Calculated properties

At the r²SCAN level, a (010)-oriented monoclinic HgNaSe surface [#12] (10.7 Å thick layer) shows a surface energy σ of 0.2 J/m2.
According to PBEsol, the (111) surface of PdZn3 [Pm-3m] (8.8 Å film) has a surface energy σ of 1.1 J/m2.
At the MACE-MPA-0 (machine-learned potential) level, a (112̄0)-oriented trigonal Zn₂Hg₂S₃Te surface [#156] (10.1 Å thick layer) shows a surface energy σ of 0.0 J/m2.
At the SevenNet-0 (machine-learned potential) level, a (100)-oriented tetragonal Ga₅As₄Sb surface [#119] (4.1 Å thick layer) shows a surface energy σ of 0.4 J/m2.
At the r²SCAN level, a (010)-oriented orthorhombic Ni₅Ru surface [#59] (15.0 Å thick layer) shows a surface energy σ of 2.4 J/m2.
According to r²SCAN, a (110)-oriented tetragonal CuPtCo surface [#99] (7.6 Å thick layer) has a surface energy σ of 2.0 J/m2.
At the PBEsol level, a (110)-oriented tetragonal AuRuTi₂ surface [#123] (4.3 Å thick layer) shows a surface energy σ of 1.9 J/m2.
According to PBEsol, the (110) surface of AlVO4 [Cmcm] (9.1 Å film) has a surface energy σ of 1.4 J/m2.
At the optB88-vdW level, a (010)-oriented orthorhombic Sn₂Au₃Mg₈ surface [#65] (13.7 Å thick layer) (remark: doubtful: it includes the strain energy of another functional's geometry) shows a surface energy σ of 0.8 J/m2.
At the PET-MAD-S 1.6 (machine-learned potential) level, a (101̄0)-oriented hexagonal Sn₂Al₃RuY₃ surface [#189] (6.2 Å thick layer) shows a surface energy σ of 1.3 J/m2.
At the r²SCAN level, a (110)-oriented tetragonal Zn₂PdNb surface [#123] (6.1 Å thick layer) shows a surface energy σ of 1.8 J/m2.
According to r²SCAN+rVV10, a (110)-oriented cubic ZnCuAs surface [#216] (8.1 Å thick layer) has a surface energy σ of 1.0 J/m2.